Simulation summary

[HSE06 ΔSCF on r²SCAN geometries] amorphous-phase InGaZnO4, In atom (with a share of the trapped electrons; neighbours O at 2.10, 2.17 and 2.22 Å; nearest metal Ga at 2.57 Å; 5.11 Å from the defect) at an O vacancy holding one H (charge -1; as H on metal; the missing O was bonded to 1 In, 1 Ga and 2 Zn; nearest metals Zn at 1.9 Å, Zn at 2.1 Å, In at 2.7 Å, Ga at 2.7 Å and Zn at 3.1 Å) (remark: not checked against measurements; a learned potential made the glass; metals trap two of the electrons, and in HSE06 such forms are almost never as stable as charge +1; without the cell's charged background, about 0.2 eV higher per unit of positive charge): In 3d BE shift vs. mean In BE of the defect-free film = -0.56 eV
[ωB97M-V//r²SCAN+rVV10] methylated amorphous SiO2 (a model of SiOCH), with 2.8 Si-CH3 and 1.4 OH per nm², carrying the product of O-H* + Ru(C6H6)(chd) → O-Ru(C6H6)(chd·H)*, reaction Ru(C6H6)(chd·H)* + H2 → RuH(C6H6)(chd·H)* + H* (with that H on an atom that held the fragment), surface cell area 1.45 nm² (remark: not checked against measurements; a lower path may exist; one patch of a glass that a learned potential made; the slab may have a lower form): activation barrier from the adsorbed state = 1.35 eV, transition-state energy relative to the separated reactants = 1.26 eV